Calculated properties

gas-phase dissociative electron attachment e⁻ + TaCl(NMe2) → Ta(NMe2) + Cl⁻; ωB97M-V//ωB97X-D3(BJ) (remark: not checked against measurements; a ground state's spin is unsure; spin-contaminated); thermochemical threshold energy at 0 K 1.47 eV
SnF₃⁺ + OH + 2e⁻ channel in electron ionization of gas-phase SnF₃(OH); CCSD(T)//ωB97X-D3(BJ) (remark: not checked against measurements); thermochemical threshold energy at 0 K 13.87 eV
dissociative electron attachment to gas-phase Ru(CO)₃ producing Ru(CO)₂⁻ and CO; CCSD(T)//ωB97X-D3(BJ) (remark: not checked against measurements); thermochemical threshold energy at 0 K 0.25 eV
gas-phase dissociative electron attachment e⁻ + Hf(NEtMe)3 → Hf(NEtMe)2 + NEtMe⁻; ωB97M-V//ωB97X-D3(BJ) (remark: not checked against measurements); thermochemical threshold energy at 0 K 3.21 eV
dissociative electron attachment to gas-phase CoF(OH) producing CoF⁻ and OH; PBE0-D3(BJ)//ωB97X-D3(BJ) (remark: not checked against measurements); thermochemical threshold energy at 0 K 2.71 eV
gas-phase dissociative ionization e⁻ + InMe(tBu) → In(tBu) + CH3⁺ + 2 e⁻; B2GP-PLYP-D3(BJ)//ωB97X-D3(BJ) (remark: not checked against measurements); thermochemical threshold energy at 0 K 10.84 eV
the gas-phase ion-pair formation e⁻ + AlCl2(OtBu) → AlCl(OtBu)⁺ (rearranged) + Cl⁻ + e⁻; B2GP-PLYP-D3(BJ)//ωB97X-D3(BJ) (remark: not checked against measurements); thermochemical threshold energy at 0 K 8.46 eV
dissociative ionization of gaseous Mo(CO)₅(PH₃) by electron impact to give Mo(CO)₄(PH₃) + CO⁺ + 2 e⁻; PBE0-D3(BJ)//ωB97X-D3(BJ) (remark: not checked against measurements); thermochemical threshold energy at 0 K 15.75 eV
electron-impact ion-pair formation from gas-phase ZnF₂ giving ZnF⁺ and F⁻; r2SCAN-D4//ωB97X-D3(BJ) (remark: not checked against measurements); thermochemical threshold energy at 0 K 11.45 eV
gas-phase dissociative electron attachment e⁻ + Ga(CH2tBu)Cl2 → Ga(CH2tBu)Cl⁻ + Cl; PBE0-D3(BJ)//ωB97X-D3(BJ) (remark: not checked against measurements); thermochemical threshold energy at 0 K 2.52 eV
MoO₂(NH₂)⁺ + NH₂ + 2e⁻ channel in electron ionization of gas-phase MoO₂(NH₂)₂; B2GP-PLYP-D3(BJ)//ωB97X-D3(BJ) (remark: not checked against measurements); thermochemical threshold energy at 0 K 12.12 eV
the gas-phase ion-pair formation e⁻ + SeO(OH) → SeO⁺ + OH⁻ + e⁻; ωB97M-V//ωB97X-D3(BJ) (remark: not checked against measurements); thermochemical threshold energy at 0 K 10.86 eV